Computed values

Formula, Space group, Case, Theory, Shortest interatomic distance d(Ge–S) at the highest stress for pairs that were neighbours before straining [Å], d_max(Ge–S) at peak stress over pairs that are neighbors at zero strain [Å], min. Ge-Ge distance at max. stress (neighbors defined at zero strain) [Å], Maximum Ge-Ge distance at maximum stress among pairs that are neighbors at zero strain [Å]
germanium, "Fd-3m, No. 227", "ordered alloy with S on 1 of 16 Ge sites, neutral Ge15S cell of symmetry R3m, in tension along [111], other stresses relaxed", r2SCAN meta-GGA, 2.43, 3.49, 2.41, 2.90